Calculated properties

In$_6$Mg$_7$ (space group #166) by r2SCAN → 5s orbital population per In atom (occupied states) 1.5, DOS-weighted average of E − E$_F$ over occupied In 5s states -4.91 eV, 5p orbital population per In atom (occupied states) 2.5, DOS-weighted average of E − E$_F$ over occupied In 5p states -2.83 eV
IrLaTa (space group #129) by r2SCAN → 5d orbital population per Ir atom (occupied states) 7.8, DOS-weighted average of E − E$_F$ over occupied Ir 5d states -3.47 eV
LuNi$_4$P$_2$ (space group #136) by r2SCAN → 5d orbital population per Lu atom (occupied states) 2.6, 4f orbital population per Lu atom (occupied states) 14, DOS-weighted average of E − E$_F$ over occupied Lu 4f states -4.76 eV, 3d orbital population per Ni atom (occupied states) 8.8, DOS-weighted average of E − E$_F$ over occupied Ni 3d states -2.26 eV, 3p orbital population per P atom (occupied states) 3.8
Ge$_4$Nb$_3$Sc$_2$ (space group #14) by r2SCAN → 3d orbital population per Sc atom (occupied states) 1.9, DOS-weighted average of E − E$_F$ over occupied Sc 3d states -1.84 eV, 4d orbital population per Nb atom (occupied states) 4.4, DOS-weighted average of E − E$_F$ over occupied Nb 4d states -2.24 eV, 4s orbital population per Ge atom (occupied states) 1.3, DOS-weighted average of E − E$_F$ over occupied Ge 4s states -9.16 eV
Au$_3$GeLa$_2$ (space group #25) by r2SCAN → 5d orbital population per La atom (occupied states) 2.1, DOS-weighted average of E − E$_F$ over occupied La 5d states -2.81 eV, 4f orbital population per La atom (occupied states) 0.2, DOS-weighted average of E − E$_F$ over occupied La 4f states -2.11 eV, 5d orbital population per Au atom (occupied states) 9.6, DOS-weighted average of E − E$_F$ over occupied Au 5d states -4.91 eV
Cu$_2$Pd$_6$Ti (space group #12) by r2SCAN → 3d orbital population per Ti atom (occupied states) 2.7, DOS-weighted average of E − E$_F$ over occupied Ti 3d states -2.87 eV, 4d orbital population per Pd atom (occupied states) 9.3, DOS-weighted average of E − E$_F$ over occupied Pd 4d states -3.03 eV, 3d orbital population per Cu atom (occupied states) 9.7, DOS-weighted average of E − E$_F$ over occupied Cu 3d states -2.48 eV
Cu$_3$B$_6$O$_{12}$·H$_2$O (space group #43) by r2SCAN+U → 3d orbital population per Cu atom (occupied states) 9.2, mean energy of the filled copper 3d states measured from the valence band edge -3.33 eV, 1s orbital population per H atom (occupied states) 0.4, mean energy of the filled hydrogen 1s states measured from the valence band edge -7.77 eV, 2p orbital population per B atom (occupied states) 1.1, mean energy of the filled boron 2p states measured from the valence band edge -5.85 eV
Y3CmV4O16 (space group C222) by r2SCAN → 3d orbital population per V atom (occupied states) 2.9, mean energy of the filled vanadium 3d states measured from the valence band edge -3.79 eV, 2p orbital population per O atom (occupied states) 4.8, mean energy of the filled oxygen 2p states measured from the valence band edge -2.73 eV
Br$_6$NaSr$_2$Tl (space group #146) by r2SCAN+rVV10 → 6s orbital population per Tl atom (occupied states) 2.0, mean energy of the filled thallium 6s states measured from the valence band edge -3.20 eV, 6p orbital population per Tl atom (occupied states) 0.8, 4p orbital population per Br atom (occupied states) 5.7, mean energy of the filled bromine 4p states measured from the valence band edge -1.51 eV
AuSnSr$_4$ (space group #15) by r2SCAN → 5d orbital population per Au atom (occupied states) 9.9, DOS-weighted average of E − E$_F$ over occupied Au 5d states -4.71 eV, 5s orbital population per Sn atom (occupied states) 1.8, DOS-weighted average of E − E$_F$ over occupied Sn 5s states -7.00 eV, 5p orbital population per Sn atom (occupied states) 4.4, DOS-weighted average of E − E$_F$ over occupied Sn 5p states -1.50 eV
AsORuTb (space group #129) by r2SCAN → 4p orbital population per As atom (occupied states) 3.5, DOS-weighted average of E − E$_F$ over occupied As 4p states -4.04 eV, 2p orbital population per O atom (occupied states) 4.9, DOS-weighted average of E − E$_F$ over occupied O 2p states -4.47 eV
Bi$_2$CaZr (space group #166) by r2SCAN+rVV10 → 4d orbital population per Zr atom (occupied states) 2.8, DOS-weighted average of E − E$_F$ over occupied Zr 4d states -2.33 eV, 6s orbital population per Bi atom (occupied states) 1.7, DOS-weighted average of E − E$_F$ over occupied Bi 6s states -10.91 eV, 6p orbital population per Bi atom (occupied states) 4.1, DOS-weighted average of E − E$_F$ over occupied Bi 6p states -2.39 eV
NbPbRbSe$_4$ (space group #11) by r2SCAN+rVV10 → 4p orbital population per Rb atom (occupied states) 6.0, mean energy of the filled rubidium 4p states measured from the valence band edge -10.28 eV, 6s orbital population per Pb atom (occupied states) 2.0, mean energy of the filled lead 6s states measured from the valence band edge -6.87 eV, 6p orbital population per Pb atom (occupied states) 1.5, 4d orbital population per Nb atom (occupied states) 3.9
Ag$_2$LaSb$_2$ (space group #63) by r2SCAN+rVV10 → 5s orbital population per Sb atom (occupied states) 1.6, DOS-weighted average of E − E$_F$ over occupied Sb 5s states -9.32 eV, 5p orbital population per Sb atom (occupied states) 3.5, DOS-weighted average of E − E$_F$ over occupied Sb 5p states -2.66 eV
BrCl$_5$MnRb$_2$ (space group #107) by r2SCAN+U+rVV10 → 3p orbital population per Cl atom (occupied states) 5.5, mean energy of the filled chlorine 3p states measured from the valence band edge -1.82 eV
CoNiP$_6$ (space group #12) by r2SCAN → 3d orbital population per Co atom (occupied states) 7.9, DOS-weighted average of E − E$_F$ over occupied Co 3d states -3.01 eV, 3d orbital population per Ni atom (occupied states) 8.7, DOS-weighted average of E − E$_F$ over occupied Ni 3d states -3.64 eV, 3p orbital population per P atom (occupied states) 3.4, DOS-weighted average of E − E$_F$ over occupied P 3p states -5.09 eV